tetragonal spinel lithium zinc niobate (#95) was studied in r2SCAN, where its average longitudinal optical (LO) phonon energy equals 73 meV.
Within r²SCAN with spin–orbit coupling, holes in Mg2TeSe (P3m1) is found to have a Seebeck coefficient S at T = 900 K and doping concentration 1e+18 cm⁻³ of 628 μV/K, a Seebeck coefficient S at T = 900 K and doping concentration 1e+19 cm⁻³ of 430 μV/K, a Seebeck coefficient S at T = 900 K and doping concentration 1e+20 cm⁻³ of 237 μV/K and a Seebeck coefficient S at T = 900 K and doping concentration 1e+21 cm⁻³ of 91 μV/K.
Zn2CoWO6 (R3) (at 300 K) was studied in r²SCAN+U, where its a-axis κ$_{ph}$ within one 100 nm crystallite equals 1.9 W/(m K), its single-grain lattice thermal conductivity κ$_{l}$ (b axis, 100 nm grain) equals 1.9 W/(m K) and its lattice thermal conductivity κ$_{L}$ of an individual 100 nm crystallite along the c axis equals 1.8 W/(m K).
Within r²SCAN+rVV10, BSeF (#156) (at 600 K) is found to have a median mean free path of heat carriers of 35 nm, a median speed of heat-carrying phonons of 4.0 km/s and a τ$_{median}$ of heat-conducting phonons of 8.8 ps.